Calculated properties

a Ge vacancy near the relaxed Si0.25Ge0.75(001)/SiO2 interface (6.1 Å into the Si0.25Ge0.75 from interface 2, at a site bonded to 3 Ge + 1 Si) was studied in HSE06 (remark: one site in one model; this method missed its lab check), where its E_T,vert(0→-1) − E_V(Si0.25Ge0.75) equals 0.37 eV, its Franck-Condon shift in the final state of the 0 → -1 charge transition equals 0.19 eV, its E_T,vert(-1→0) − E_V(Si0.25Ge0.75) equals 0.03 eV, its Franck-Condon shift in the final state of the -1 → 0 charge transition equals 0.15 eV and its ΔQ (0/-1) equals 7.4 amu^½ Å.